Computed values

Calculations on GeBO3 (P21/c, No. 14) with HSE06 yield a low-frequency dielectric constant of 5. Calculations on Y4C2F (Imma, No. 74) with r2SCAN yield an E_f of -1.2 eV per atom. Calculations on MgCuSb (I-4c2) with r2SCAN+rVV10 yield an E_f of -0.3 eV per atom. Calculations on Mg6NiO8 (Fm-3m, No. 225) with r2SCAN+U yield a magnetization M of 0.0 μB per atom. With r2SCAN+rVV10, we obtain for ordered Mg0.4Cd0.6Se (I-4m2, No. 119) a calculated Eg of 1.8 eV. With HSE06, we obtain for CuAl3Sb2Te2 (P-4m2, No. 115) a calculated minimum direct energy gap of 1.62 eV and a calculated fundamental gap including spin–orbit effects of 1.42 eV. Calculations on chalcopyrite NaPN2 (I-42d, No. 122) with TASK yield a calculated difference between the minimum direct gap and the fundamental gap with the TASK functional of 0.08 eV. With r2SCAN with the coupling to phonons, we obtain for SrPt2Al (R-3m, No. 166) an electronic specific heat coefficient γ calculated with r2SCAN of 4.73 mJ/(mol K²). With r2SCAN, we obtain for CsNdW2O8 (C2/c, No. 15) an E_f of -2.7 eV per atom. With Boltzmann equation in PET-MAD, on a structure that the potential relaxed and DFT didn't, we obtain for Y2O3 (R-3c) (temperature: 300) a κC/(κP + κC) at 300 K (phonon BTE, ML potential) of 2.37 %, a relative contribution of four-phonon processes to the scattering of heat-carrying modes at 300 K, from the Boltzmann transport equation with a machine-learned potential of 3.5 %, a phonon mean free path at 50% cumulative lattice thermal conductivity at 300 K (BTE, machine-learning potential) of 86.7 nm, a lattice thermal conductivity along the a axis at 300 K from the Boltzmann transport equation with a machine learning interatomic potential of 13.90 W/m·K, a phononic thermal conductivity κph parallel to the crystallographic b axis at 300 K from the BTE with a machine learning potential (MLP) of 13.90 W/m·K and a κL along c at 300 K (MLIP-BTE) of 13.69 W/m·K. In experiments on Y2O3 (Ia-3), the thermal conductivity is 13.4 W/(m K) (single crystal, undoped) and the thermal conductivity is 13.4 W/(m K) (single crystal, 298 K). Calculations on Cu3Mg2SbO6 (R-3c, No. 167) with Boltzmann equation in r2SCAN yield an off-diagonal fraction κOD/κL at 300 K (BTE, r2SCAN) of 2.78 %, a highest-to-lowest directional ratio of lattice thermal conductivity κl at 300 K obtained by solving the BTE with r2SCAN force constants of 1.23, a κ_lat along the lowest-conductivity axis (T = 300 K, BTE, r²SCAN) of 14.37 W/m·K, a mean relative phonon linewidth at 300 K (BTE, r2SCAN) of 1.14 % and a Tr(κL)/3 at 300 K from DFT (r2SCAN) and the Boltzmann transport equation of 15.47 W/m·K. Calculations on InBS2 (I4/mcm, No. 140) with HSE06+D3 yield a calculated minimum direct energy gap of 1.69 eV, a calculated fundamental gap including spin–orbit effects of 1.04 eV, a mass per unit volume of 4.30 g/cm^3 and an energy relative to competing phases of 108 meV per atom. With strained cells' stresses (r2SCAN), we obtain for ZnSiSb2 (I-42d, No. 122) (temperature: 300, bands: hse06, carriers: electrons, doping: 19) a longitudinal modulus used as AMSET input of 104 GPa. Calculations on the (1 0 0) facet of orthorhombic calcium fluoride with r2SCAN yield an E_surf of 0.7 J m-2. When CaF2 (fluorite, Fm-3m) is measured, the surface energy is 0.45 J/m² (controlled cleavage). With r2SCAN+U, we obtain for CmVO4 (I41/a, No. 88) a mass per unit volume of 7.93 g/cm^3 and an energy relative to competing phases of 14 meV per atom. Calculations on Y2Ti3O9 (P212121, No. 19) with r2SCAN yield an incompressibility of 168 GPa. With r2SCAN, we obtain for the (0 0 1) facet of Be2GeSiN4 (I-42m, No. 121) an E_surf of 2.7 J m-2. Calculations on MgCd2As2 (I41/acd, No. 142) with HSE06 yield a calculated Eg of 0.8 eV. Calculations on NaPrSnSe3 (P3m1) (start: r²SCAN) with GW (G₀W₀@r2SCAN) (remark: 4f levels left out) yield a calculated Eg of 2.2 eV. With r2SCAN, we obtain for scandium monocarbide (ScC) (R-3c, No. 167) a volume of 13 Å^3/atom. With r2SCAN, we obtain for ScHfAl (P63/mmc, No. 194) a current spin polarisation (positive for majority spin) of -17 %, a minimum plasma frequency over all directions of 2.70 eV, a maximum plasma frequency over all directions of 3.87 eV, a resistivity–mean free path product of 16.7 10⁻¹⁶ Ω m², a resistivity–mean free path product along the most favorable axis of 11.5 10⁻¹⁶ Ω m² and a resistivity–mean free path product along the least favorable axis of 21.6 10⁻¹⁶ Ω m². With r2SCAN+D4, we obtain for Li4Au2Te3 (P-3m1, No. 164) a mass per unit volume of 6.55 g/cm^3 and an energy relative to competing phases of 91 meV per atom. With r2SCAN, we obtain for the (0001) facet of Hf2BeC2 (R3m, No. 160) an E_surf of 2.4 J m-2. Calculations on BiCuTe2 (R3m) with PBEsol yield a mass per unit volume of 7.49 g/cm^3 and an energy relative to competing phases of 52 meV per atom. With r2SCAN, we obtain for the (2 1 0) facet of LiGaGe2N4 (Pc, No. 7) an E_surf of 2.0 J m-2. With Boltzmann equation in PET-MAD, on a structure that the potential relaxed and DFT didn't, with Cd's mass set to 200.6, we obtain for cadmium diarsenide (CdAs2) (Pna21, No. 33) (temperature: 300, mass of: Cd, mass: 200.6) an orientationally averaged κph at T = 300 K from the BTE with a machine-learned force field and an artificial mass for one element of 3.10 W/m·K, a κL along the highest-κL direction with one element's mass modified (BTE, MLIP, 300 K) of 3.42 W/m·K, a smallest principal value of the MLIP-based BTE lattice thermal conductivity tensor at 300 K with the mass of one element artificially altered of 2.82 W/m·K, a ratio of κph along the most conductive direction to that along the least conductive at 300 K with one element assigned a different mass (Boltzmann transport, ML force field) of 1.21, a mean lattice thermal conductivity κl at 300 K from Boltzmann transport using an ML potential, with all elements monoisotopic and one assigned a different mass of 3.14 W/m·K and a phonon ⟨Γ/ω⟩ at 300 K (MLIP, BTE, modified mass for one element) of 1.57 %. With Boltzmann equation in r2SCAN, we obtain for MgBeSe2 (I-42d) (temperature: 300, grain: 20) a Tr(κL)/3 at 300 K from DFT (r2SCAN) and the Boltzmann transport equation of 18.96 W/m·K, a κ_lat along the lowest-conductivity axis (T = 300 K, BTE, r²SCAN) of 17.26 W/m·K, a highest-to-lowest directional ratio of lattice thermal conductivity κl at 300 K obtained by solving the BTE with r2SCAN force constants of 1.15, a mean relative phonon linewidth at 300 K (BTE, r2SCAN) of 0.62 %, an off-diagonal fraction κOD/κL at 300 K (BTE, r2SCAN) of 0.80 % and a direction-averaged κL (r2SCAN, 300 K, 20 nm grains) of 4.2 W/m·K. Calculations on Cr2SiB2 (Cmmm, No. 65) with PBEsol yield a ρ(300 K) for 8 nm × 8 nm wire of 18.5 μΩ·cm. With perturbation theory (r2SCAN), we obtain for Tl2SiTe3 (P-1) (temperature: 600, bands: hse06, carriers: electrons, doping: 19) an ε∞ used in AMSET of 9.7. With DD-r2SCANH, we obtain for LiMg2AlO4 (Cmmm, No. 65) a DD-r²SCANH direct–fundamental gap difference Eg,dir − Eg of 0.00 eV. With r2SCAN+DMFT at 600 K, we obtain for RuO2 (Pa-3) (double counting: following, bands: r2scan, kelvin: 600) (remark: with mostly assumed scattering) an electronic contribution to the thermal conductivity of the paramagnetic phase at 600 K (DMFT) of 15.3 W/m·K. With r2SCAN+rVV10, we obtain for ZrTiO4 (C2/c) a mass per unit volume of 5.33 g/cm^3, an energy relative to competing phases of -11 meV per atom and an E_coh of 7.32 eV per atom. When ZrTiO4 (orthorhombic, Pbcn) is measured, the density is 5.15 g/cm³ (theoretical density from unit cell).